Calculated properties

At the derived from AMSET without the carriers' screening of phonons (r²SCAN's bands fitted to HSE06's, with spin-orbit coupling), and from the phonons' Boltzmann equation (r²SCAN+rVV10) level, InNaS2 (R-3m) shows a peak n-type ZT at 900 K with the lattice thermal conductivity scaled from 300 K of 0.562.
According to derived from AMSET without the carriers' screening of phonons (r²SCAN's bands fitted to HSE06's, with spin-orbit coupling), and from the phonons' Boltzmann equation (r²SCAN), ordered MgSe0.2S0.8 (I4/mmm) has a peak n-type ZT at 900 K with the lattice thermal conductivity scaled from 300 K of 0.237.
At the derived from AMSET without the carriers' screening of phonons (r²SCAN's bands fitted to HSE06's, with spin-orbit coupling), and from the phonons' Boltzmann equation (r²SCAN) level, U2V2O11 (uranyl divanadate) (P21/c) shows a peak n-type ZT at 900 K with the lattice thermal conductivity scaled from 300 K of 0.087.
According to derived from AMSET without the carriers' screening of phonons (r²SCAN's bands fitted to HSE06's, with spin-orbit coupling), and from the phonons' Boltzmann equation (r²SCAN), SrB2O4 (strontium metaborate) (Pbcn) has a peak n-type ZT at 900 K with the lattice thermal conductivity scaled from 300 K of 0.106.
At the derived from AMSET without the carriers' screening of phonons (r²SCAN's bands fitted to HSE06's, with spin-orbit coupling), and from the phonons' Boltzmann equation (r²SCAN) level, ε-silver vanadium oxide shows a peak n-type ZT at 900 K with the lattice thermal conductivity scaled from 300 K of 0.246.
At the derived from AMSET without the carriers' screening of phonons (r²SCAN's bands fitted to HSE06's, with spin-orbit coupling), and from the phonons' Boltzmann equation (r²SCAN) level, CdZn4Se4S (Imm2) shows a peak n-type ZT at 900 K with the lattice thermal conductivity scaled from 300 K of 0.152.
According to derived from AMSET without the carriers' screening of phonons (r²SCAN's bands fitted to HSE06's, with spin-orbit coupling), and from the phonons' Boltzmann equation (r²SCAN), Al2CaSb2O7 (R32) has a peak n-type ZT at 900 K with the lattice thermal conductivity scaled from 300 K of 0.2348.
At the derived from AMSET without the carriers' screening of phonons (r²SCAN's bands fitted to HSE06's, with spin-orbit coupling), and from the phonons' Boltzmann equation (r²SCAN) level, monoclinic yttrium oxytungstate shows a peak n-type ZT at 900 K with the lattice thermal conductivity scaled from 300 K of 0.0342.
At the derived from AMSET without the carriers' screening of phonons (r²SCAN's bands fitted to HSE06's, with spin-orbit coupling), and from the phonons' Boltzmann equation (r²SCAN) level, hexagonal YGaO3 (P63cm) shows a peak n-type ZT at 900 K with the lattice thermal conductivity scaled from 300 K of 0.0517.
According to derived from AMSET without the carriers' screening of phonons (r²SCAN's bands fitted to HSE06's, with spin-orbit coupling), and from the phonons' Boltzmann equation (r²SCAN+rVV10), BeMgSe2 (I-42d) has a peak n-type ZT at 900 K with the lattice thermal conductivity scaled from 300 K of 0.129.
According to derived from AMSET without the carriers' screening of phonons (r²SCAN's bands fitted to HSE06's, with spin-orbit coupling), and from the phonons' Boltzmann equation (r²SCAN), TlGaO2 (Ima2) has a peak n-type ZT at 900 K with the lattice thermal conductivity scaled from 300 K of 0.6798.
According to derived from AMSET without the carriers' screening of phonons (r²SCAN's bands fitted to HSE06's, with spin-orbit coupling), and from the phonons' Boltzmann equation (r²SCAN+rVV10), BiSrO2Cl (Cmcm) has a peak n-type ZT at 900 K with the lattice thermal conductivity scaled from 300 K of 0.263.
At the derived from AMSET without the carriers' screening of phonons (r²SCAN's bands fitted to HSE06's, with spin-orbit coupling), and from the phonons' Boltzmann equation (r²SCAN+rVV10) level, ScY2N3 (P-3m1) shows a peak n-type ZT at 900 K with the lattice thermal conductivity scaled from 300 K of 0.335.
At the derived from AMSET without the carriers' screening of phonons (r²SCAN's bands fitted to HSE06's, with spin-orbit coupling), and from the phonons' Boltzmann equation (r²SCAN+rVV10) level, Al2BiSe4 (P4/nnc) shows a peak n-type ZT at 900 K with the lattice thermal conductivity scaled from 300 K of 0.089.
According to derived from AMSET without the carriers' screening of phonons (r²SCAN's bands fitted to HSE06's, with spin-orbit coupling), and from the phonons' Boltzmann equation (r²SCAN), zircon-type scandium vanadate has a peak n-type ZT at 900 K with the lattice thermal conductivity scaled from 300 K of 0.143.
At the derived from AMSET without the carriers' screening of phonons (r²SCAN's bands fitted to HSE06's, with spin-orbit coupling), and from the phonons' Boltzmann equation (r²SCAN) level, USc2O6 (P42/mnm) shows a peak n-type ZT at 900 K with the lattice thermal conductivity scaled from 300 K of 0.0030.
According to derived from AMSET without the carriers' screening of phonons (r²SCAN's bands fitted to HSE06's, with spin-orbit coupling), and from the phonons' Boltzmann equation (r²SCAN), ScAuS2 (R-3m) has a peak n-type ZT at 900 K with the lattice thermal conductivity scaled from 300 K of 0.631.
According to derived from AMSET without the carriers' screening of phonons (r²SCAN's bands fitted to HSE06's, with spin-orbit coupling), and from the phonons' Boltzmann equation (r²SCAN+rVV10), Mg2CdZnSe4 (I-42m) has a peak n-type ZT at 900 K with the lattice thermal conductivity scaled from 300 K of 0.174.
According to derived from AMSET without the carriers' screening of phonons (r²SCAN's bands fitted to HSE06's, with spin-orbit coupling), and from the phonons' Boltzmann equation (r²SCAN), ZnMg2BN3 (P63/mmc) has a peak n-type ZT at 900 K with the lattice thermal conductivity scaled from 300 K of 0.0338.
According to derived from AMSET without the carriers' screening of phonons (r²SCAN's bands fitted to HSE06's, with spin-orbit coupling), and from the phonons' Boltzmann equation (r²SCAN), ZnMgSeS (P3m1) has a peak n-type ZT at 900 K with the lattice thermal conductivity scaled from 300 K of 0.073.
According to derived from AMSET without the carriers' screening of phonons (r²SCAN's bands fitted to HSE06's, with spin-orbit coupling), and from the phonons' Boltzmann equation (r²SCAN+rVV10), BaSrZnP2 (Cmc21) has a peak n-type ZT at 900 K with the lattice thermal conductivity scaled from 300 K of 0.76.
At the derived from AMSET without the carriers' screening of phonons (r²SCAN's bands fitted to HSE06's, with spin-orbit coupling), and from the phonons' Boltzmann equation (r²SCAN+rVV10) level, Sr4SeS3 (C2/m) shows a peak n-type ZT at 900 K with the lattice thermal conductivity scaled from 300 K of 0.293.
At the derived from AMSET without the carriers' screening of phonons (r²SCAN's bands fitted to HSE06's, with spin-orbit coupling), and from the phonons' Boltzmann equation (r²SCAN+rVV10) level, Zn2MgSe3 (Imm2) shows a peak n-type ZT at 900 K with the lattice thermal conductivity scaled from 300 K of 0.106.
At the derived from AMSET without the carriers' screening of phonons (r²SCAN's bands fitted to HSE06's, with spin-orbit coupling), and from the phonons' Boltzmann equation (r²SCAN) level, Sc4Al4O11 (P1) shows a peak n-type ZT at 900 K with the lattice thermal conductivity scaled from 300 K of 0.039.
According to derived from AMSET without the carriers' screening of phonons (r²SCAN's bands fitted to HSE06's, with spin-orbit coupling), and from the phonons' Boltzmann equation (r²SCAN), SnBe2SiSb4 (I-4) has a peak n-type ZT at 900 K with the lattice thermal conductivity scaled from 300 K of 0.387.
At the derived from AMSET without the carriers' screening of phonons (r²SCAN's bands fitted to HSE06's, with spin-orbit coupling), and from the phonons' Boltzmann equation (r²SCAN) level, ZnMg5O6 (C2/m) shows a peak n-type ZT at 900 K with the lattice thermal conductivity scaled from 300 K of 0.0334.
At the derived from AMSET without the carriers' screening of phonons (r²SCAN's bands fitted to HSE06's, with spin-orbit coupling), and from the phonons' Boltzmann equation (r²SCAN) level, ZnGa2GeN4 (I-42m) shows a peak n-type ZT at 900 K with the lattice thermal conductivity scaled from 300 K of 0.0167.
At the derived from AMSET without the carriers' screening of phonons (r²SCAN's bands fitted to HSE06's, with spin-orbit coupling), and from the phonons' Boltzmann equation (r²SCAN+rVV10) level, In5TlS6 (P21/m) shows a peak n-type ZT at 900 K with the lattice thermal conductivity scaled from 300 K of 0.718.
According to derived from AMSET without the carriers' screening of phonons (r²SCAN's bands fitted to HSE06's, with spin-orbit coupling), and from the phonons' Boltzmann equation (r²SCAN+rVV10), spinel cadmium indium sulfide has a peak n-type ZT at 900 K with the lattice thermal conductivity scaled from 300 K of 0.197.
According to derived from AMSET without the carriers' screening of phonons (r²SCAN's bands fitted to HSE06's, with spin-orbit coupling), and from the phonons' Boltzmann equation (r²SCAN+U), Cu2Cd3(AsO4)4 (P1) has a peak n-type ZT at 900 K with the lattice thermal conductivity scaled from 300 K of 0.0368.
According to derived from AMSET without the carriers' screening of phonons (r²SCAN's bands fitted to HSE06's, with spin-orbit coupling), and from the phonons' Boltzmann equation (r²SCAN+rVV10), SnGeO3 (R-3) has a peak n-type ZT at 900 K with the lattice thermal conductivity scaled from 300 K of 0.1.
At the derived from AMSET without the carriers' screening of phonons (r²SCAN's bands fitted to HSE06's, with spin-orbit coupling), and from the phonons' Boltzmann equation (r²SCAN) level, rock-salt calcium polonide shows a peak n-type ZT at 900 K with the lattice thermal conductivity scaled from 300 K of 0.509.